Q: What does hybrid DFT (HSE06) give for a (100)-oriented tetragonal Ac$_{2}$SrS$_{2}$H$_{4}$ surface (I4/mmm) (t$_{film}$ = 6.2 Å)?
A: The calculated E$_{g}$ (direct) is 1.531 eV.

Task: estimate the hybrid DFT (HSE06) result for the (100) surface of Ga3P2As (C2/m) (11.8 Å film).
Answer: calculated electronic band gap 1.23 eV

Q: What does LAK give for In replacing Y (InY) (site 1 of 2) in cubic Y$_{2}$O$_{3}$ (Ia-3) (on 1 of 16 sublattice sites) (remark: doubtful: it includes the strain energy of another functional's geometry)?
A: The substitutional energy is 5.05 eV.

Q: What does PET-OMAD-S+D3(BJ) (machine-learned potential) give for NaLiBe2As2 (P-3m1)?
A: The minimum optical phonon frequency ω$_{min}$ at the Γ point (imaginary modes negative) is 81.11 1/cm.

Task: estimate the PET-MAD-S 1.6 (machine-learned potential) result for Pd replacing Rh (PdRh) (site 1 of 3) in tetragonal strontium rhodium silver antimonide (Sr$_{2}$Rh$_{4}$AgSb$_{3}$) (P-4m2) (on 1 of 16 sublattice sites).
Answer: substitutional energy -0.09 eV

Q: What does DFT-PBEsol give for a (11-20)-oriented trigonal intermetallic IrRhCoCu surface (P3m1) (t$_{film}$ = 4.0 Å)?
A: The calculated electronic band gap is 0.00 eV.

Task: estimate the DD-r²SCANH result for cubic magnesium zinc oxide (Mg$_{3}$ZnO$_{4}$) (P-43m).
Answer: calculated maximum gap around the Fermi energy 5.950 eV and calculated HOMO-LUMO gap 5.950 eV

Task: estimate the SCAN+rVV10 result for rhombohedral calcium hafnium antimonide (CaHfSb$_{2}$) (R-3m).
Answer: density of states within about 0.4 eV of the Fermi energy 0.217 states/eV per atom

Q: What does TASK give for Pb replacing Sc (PbSc) (site 3 of 3) in monoclinic scandium indium aluminum nitride (Sc$_{3}$InAl$_{3}$N$_{7}$) (Cm) (on 1 of 9 sublattice sites)?
A: The net spin magnetisation per cell is 1 μ_B and the largest single-site spin moment (m$_{max}$) is 0.232 μ_B.

Q: What does DFT-PBEsol give for Y4Al2O9 (P21/c)?
A: The direction-averaged optical dielectric constant is 3.721 and the static refractive index n(0) averaged over directions is 1.929.
In experiments on Y4Al2O9 (phase not stated), the refractive index is 1.76 (sputtered film, middle of transparent range).

Q: What does DFT (r2SCAN) give for Co2ZrSi2 (I4/mmm)?
A: The unit-cell parameter a is 3.718 Å, the c lattice constant is 9.605 Å, the mass density is 6.633 g/cc, the average distance from each atom to its closest neighbor is 2.356 Å and the avg. distance from Co to its 4 NNs is 2.225 Å.

Q: What does DFT (r2SCAN) give for hexagonal niobium cobalt germanide (Nb$_{2}$Co$_{3}$Ge) (P6$_{3}$/mmc)?
A: The volume is 12.9 Å^3/atom.